Computed values

When F-43m BP with [C_P] = 2.7×10²¹ cm⁻³ (6.25% of P sites) (periodic array of neutral dopants, at the undoped r2SCAN lattice, no spin-orbit coupling) is calculated with LAK on r2SCAN geometries (remark: not checked against measurements), the number of free holes per dopant is 1.
When cubic BN (F-43m) containing 1.3×10²¹ cm⁻³ substitutional Be on B sites (1.56% site fraction) (periodic array of neutral dopants, at the undoped r2SCAN lattice, no spin-orbit coupling) is calculated with r²SCAN (remark: not checked against measurements), the number of free holes per dopant is 1.
When In-site-doped InSb (F-43m) with 4.5×10²⁰ Zn atoms per cm³ (3.12% of that sublattice) (periodic array of neutral dopants, at the undoped r2SCAN+rVV10 lattice, no spin-orbit coupling) is calculated with LAK on r2SCAN geometries (remark: not checked against measurements), the number of free holes per dopant is 1.
When P-site-doped GaP (F-43m) with 7.7×10²⁰ Ge atoms per cm³ (3.12% of that sublattice) (periodic array of neutral dopants, at the undoped r2SCAN lattice, no spin-orbit coupling) is calculated with TASK on r2SCAN geometries (remark: not checked against measurements), the number of free holes per dopant is 1.
When Sb-site-doped GaSb (F-43m) with 5.5×10²⁰ Si atoms per cm³ (3.12% of that sublattice) (periodic array of neutral dopants, at the undoped r2SCAN+rVV10 lattice, no spin-orbit coupling) is calculated with TASK on r2SCAN geometries (remark: not checked against measurements), the number of free holes per dopant is 1.